crystal & symmetry & system & functional & remark & result \\
\hline
4H-silicon carbide & - & missing carbon atom (VC), C_k site, net magnetic moment 0 μB when the charge is +2 and 1 μB when it is +1 & HSE06 & such values missed their lab check & lattice relaxation energy in charge state +2, starting from the relaxed structure of charge state +1 0.63 eV; S (q = +2, from the q = +1 geometry) 14; effective phonon energy at charge +2, +2/+1 configuration coordinate 42 meV; lattice relaxation energy in charge state +1, starting from the relaxed structure of charge state +2 0.54 eV; S (q = +1, from the q = +2 geometry) 12; effective phonon energy at charge +1, +2/+1 configuration coordinate 39 meV \\
monoclinic IGZO & No. 10 & nitrogen at the oxygen position next to a missing oxygen atom (NO–VO), cation-ordered structure, O site coordinated by 2 Ga + 2 Zn (mean distance 1.99 Å) and O site coordinated by 2 Ga + 2 Zn (mean distance 2.03 Å), total magnetic moment 1 μB for q = 0 and 0 μB for q = -1 & DD-r2SCAN & one charge is never the lowest (negative U); such values missed their lab check & lattice relaxation energy in charge state 0, starting from the relaxed structure of charge state -1 1.21 eV; S (q = 0, from the q = -1 geometry) 53; effective phonon energy at charge 0, 0/-1 configuration coordinate 19 meV; lattice relaxation energy in charge state -1, starting from the relaxed structure of charge state 0 1.00 eV; S (q = -1, from the q = 0 geometry) 39; effective phonon energy at charge -1, 0/-1 configuration coordinate 21 meV \\
β-silicon nitride & No. 176 & rhodium at the silicon position (RhSi), μ$_{tot}$(q = -3) = 0 μB, μ$_{tot}$(q = -4) = 1 μB & HISS & one charge is never the lowest (negative U); the spin is unsure; an unsure charge correction; such values missed their lab check & lattice relaxation energy in charge state -3, starting from the relaxed structure of charge state -4 1.11 eV; S (q = -3, from the q = -4 geometry) 27; effective phonon energy at charge -3, -3/-4 configuration coordinate 35 meV; lattice relaxation energy in charge state -4, starting from the relaxed structure of charge state -3 0.98 eV; S (q = -4, from the q = -3 geometry) 27; effective phonon energy at charge -4, -3/-4 configuration coordinate 30 meV \\
beta-Ga2O3 & C2/m & vacancy of O next to a vacancy of O, on the O site with 3 Ga neighbours at a mean 1.91 Å and the O site with 3 Ga neighbours at a mean 1.87 Å, net spin 1 μB at charge +1 and 0 μB at charge 0, in a metastable form at charge 0 & r2SCAN & one charge is never the lowest (negative U); such values missed their lab check & lattice relaxation energy in charge state +1, starting from the relaxed structure of charge state 0 1.08 eV; S (q = +1, from the q = 0 geometry) 41; effective phonon energy at charge +1, +1/0 configuration coordinate 21 meV; lattice relaxation energy in charge state 0, starting from the relaxed structure of charge state +1 1.04 eV; S (q = 0, from the q = +1 geometry) 37; effective phonon energy at charge 0, +1/0 configuration coordinate 22 meV \\
α-quartz silica & - & interstitial carbon atom (C$_{i}$), μ$_{tot}$(q = +2) = 0 μB, μ$_{tot}$(q = +1) = 1 μB & DD-r2SCAN & the same atoms are lower as another defect; one charge is never the lowest (negative U); such values missed their lab check & lattice relaxation energy in charge state +2, starting from the relaxed structure of charge state +1 4.57 eV; lattice relaxation energy in charge state +1, starting from the relaxed structure of charge state +2 2.44 eV \\
zinc blende GeSi & - & missing silicon atom (VSi), ordered-alloy cell, N↑ − N↓ equivalent to 1 μB with defect charge +1 and 0 μB with defect charge 0 & HSE06 & the spin is unsure; a lower electronic state was found; from an extrapolated curve; such values missed their lab check & lattice relaxation energy in charge state +1, starting from the relaxed structure of charge state 0 0.19 eV; S (q = +1, from the q = 0 geometry) 28 \\
gallium nitride & - & arsenic at the gallium position (AsGa), μ$_{tot}$(q = +1) = 1 μB, μ$_{tot}$(q = 0) = 0 μB & HISS & one charge is never the lowest (negative U); such values missed their lab check & lattice relaxation energy in charge state +1, starting from the relaxed structure of charge state 0 1.41 eV; S (q = +1, from the q = 0 geometry) 39; effective phonon energy at charge +1, +1/0 configuration coordinate 34 meV; lattice relaxation energy in charge state 0, starting from the relaxed structure of charge state +1 1.17 eV; S (q = 0, from the q = +1 geometry) 29; effective phonon energy at charge 0, +1/0 configuration coordinate 37 meV \\
baddeleyite-type hafnium oxide & - & interstitial carbon atom (C$_{i}$), total magnetic moment 0 μB for q = 0 and 1 μB for q = -1, metastable configuration at q = -1 & HSE06 & one charge is never the lowest (negative U); such values missed their lab check & lattice relaxation energy in charge state 0, starting from the relaxed structure of charge state -1 1.93 eV; S (q = 0, from the q = -1 geometry) 60; effective phonon energy at charge 0, 0/-1 configuration coordinate 29 meV; effective phonon energy at charge -1, 0/-1 configuration coordinate 27 meV \\
zinc-blende GaAs & F-43m & interstitial Ir, net spin 2 μB at charge +1 and 1 μB at charge 0, in a metastable form at charge +1 & HSE06 & the spin is unsure; such values missed their lab check & lattice relaxation energy in charge state +1, starting from the relaxed structure of charge state 0 0.30 eV; S (q = +1, from the q = 0 geometry) 31; effective phonon energy at charge +1, +1/0 configuration coordinate 9 meV; lattice relaxation energy in charge state 0, starting from the relaxed structure of charge state +1 0.24 eV; S (q = 0, from the q = +1 geometry) 19; effective phonon energy at charge 0, +1/0 configuration coordinate 12 meV \\
silicon & - & tin-vacancy complex (SnSi–VSi), μ$_{tot}$(q = 0) = 2 μB, μ$_{tot}$(q = -1) = 1 μB & DD-r2SCAN & it has rearranged away from the named sites; the spin is unsure; such values missed their lab check & lattice relaxation energy in charge state 0, starting from the relaxed structure of charge state -1 0.05 eV; S (q = 0, from the q = -1 geometry) 1.8; effective phonon energy at charge 0, 0/-1 configuration coordinate 25 meV; lattice relaxation energy in charge state -1, starting from the relaxed structure of charge state 0 0.05 eV; S (q = -1, from the q = 0 geometry) 1.8; effective phonon energy at charge -1, 0/-1 configuration coordinate 26 meV \\
corundum (alumina) & - & yttrium at the aluminum position (YAl), μ$_{tot}$(q = +1) = 1 μB, μ$_{tot}$(q = 0) = 0 μB & HISS & from an extrapolated curve; such values missed their lab check & lattice relaxation energy in charge state +1, starting from the relaxed structure of charge state 0 1.57 eV; S (q = +1, from the q = 0 geometry) 27 \\
orthorhombic disilicon dinitride oxide & No. 36 & missing silicon atom (VSi), μ$_{tot}$(q = -3) = 1 μB, μ$_{tot}$(q = -4) = 0 μB & HSE06 & an unsure charge correction; such values missed their lab check & lattice relaxation energy in charge state -3, starting from the relaxed structure of charge state -4 0.87 eV; S (q = -3, from the q = -4 geometry) 16; effective phonon energy at charge -3, -3/-4 configuration coordinate 44 meV; lattice relaxation energy in charge state -4, starting from the relaxed structure of charge state -3 0.98 eV; S (q = -4, from the q = -3 geometry) 18; effective phonon energy at charge -4, -3/-4 configuration coordinate 47 meV \\
diamond-cubic Ge & Fd-3m & Fe on Ge's site, net spin 5 μB at charge -1 and 4 μB at charge -2 & HISS & such values missed their lab check & lattice relaxation energy in charge state -1, starting from the relaxed structure of charge state -2 0.03 eV; S (q = -1, from the q = -2 geometry) 1.7; effective phonon energy at charge -1, -1/-2 configuration coordinate 20 meV; lattice relaxation energy in charge state -2, starting from the relaxed structure of charge state -1 0.03 eV; S (q = -2, from the q = -1 geometry) 1.7; effective phonon energy at charge -2, -1/-2 configuration coordinate 20 meV \\
gallium phosphide & - & gold at the gallium position (AuGa), μ$_{tot}$(q = 0) = 2 μB, μ$_{tot}$(q = -1) = 1 μB & DD-r2SCAN & the spin is unsure; such values missed their lab check & lattice relaxation energy in charge state 0, starting from the relaxed structure of charge state -1 0.14 eV; S (q = 0, from the q = -1 geometry) 8.8; effective phonon energy at charge 0, 0/-1 configuration coordinate 14 meV; lattice relaxation energy in charge state -1, starting from the relaxed structure of charge state 0 0.14 eV; S (q = -1, from the q = 0 geometry) 8.9; effective phonon energy at charge -1, 0/-1 configuration coordinate 14 meV \\
HfSiO4 & I41/amd & vacancy of Si, net spin 4 μB at charge +2 and 3 μB at charge +1, in a metastable form at charge +1 & DD-r2SCAN & the same atoms are lower as another defect; such values missed their lab check & lattice relaxation energy in charge state +2, starting from the relaxed structure of charge state +1 1.40 eV; S (q = +2, from the q = +1 geometry) 41; effective phonon energy at charge +2, +2/+1 configuration coordinate 29 meV; lattice relaxation energy in charge state +1, starting from the relaxed structure of charge state +2 1.40 eV; S (q = +1, from the q = +2 geometry) 38; effective phonon energy at charge +1, +2/+1 configuration coordinate 31 meV \\